InMo on HfO2
functional: DFT (r2SCAN)
remark: a learned potential made the glass
work function of the parted electrode: 4.179 eV
unrelaxed work of separation: 0.559 J/m²

Cd3Hf on Al2O3
functional: DFT (r2SCAN)
remark: a learned potential made the glass
work function of the parted electrode: 3.720 eV
unrelaxed work of separation: 1.030 J/m²

crystalline W3NbC4 on ZrO2
functional: DFT (r2SCAN)
remark: a learned potential made the glass
work function of the parted electrode: 3.970 eV
unrelaxed work of separation: 1.744 J/m²

crystalline Ta3HfC4 on HfO2
functional: DFT (r2SCAN)
remark: a learned potential made the glass
work function of the parted electrode: 3.343 eV
unrelaxed work of separation: 2.078 J/m²

Cr3Ta on amorphous HfO2
functional: DFT (r2SCAN)
remark: a learned potential made the glass
work function of the parted electrode: 3.952 eV
unrelaxed work of separation: 3.278 J/m²

largely disordered Sc on amorphous HfO2 with 4.5 O/nm² between them
functional: DFT (r2SCAN)
remark: a learned potential made the glass
work function of the parted electrode: 3.214 eV

crystalline RhRu on ZrO2
functional: DFT (r2SCAN)
remark: a learned potential made the glass
work function of the parted electrode: 5.099 eV
unrelaxed work of separation: 1.498 J/m²

crystalline Ti3HfN4 on amorphous ZrO2
functional: DFT (r2SCAN)
remark: a learned potential made the glass
work function of the parted electrode: 2.525 eV
unrelaxed work of separation: 2.228 J/m²

crystalline Ti3Ta on Al2O3, interfacial oxygen 4.5 nm⁻²
functional: DFT (r2SCAN)
remark: a learned potential made the glass
work function of the parted electrode: 4.158 eV
unrelaxed work of separation: 3.061 J/m²

Sr3Ti on amorphous ZrO2
functional: DFT (r2SCAN)
remark: a learned potential made the glass
work function of the parted electrode: 2.777 eV

crystalline ReTi on ZrO2
functional: DFT (r2SCAN)
remark: a learned potential made the glass
work function of the parted electrode: 4.412 eV
unrelaxed work of separation: 4.260 J/m²

crystalline AlTa on amorphous HfO2 with 7 O/nm² between them
functional: DFT (r2SCAN)
remark: a learned potential made the glass
work function of the parted electrode: 4.661 eV
unrelaxed work of separation: 2.936 J/m²